DFT results

Formula  Space group  Case  Theory  Result
CaScMg4Cu4  P-1  -  PBEsol  density 3.718 g/cm³; mean distance to the closest neighbouring atom 2.577 Å; cell length a 5.306 Å; unit-cell edge length b 6.494 Å; c lattice constant 6.496 Å; average distance between Ca and its 6 nearest neighbours 2.927 Å
MnCaCl₄  P2/m  sheet, number of layers: 2  r2SCAN+rVV10  VBM depth below vacuum 7.0 eV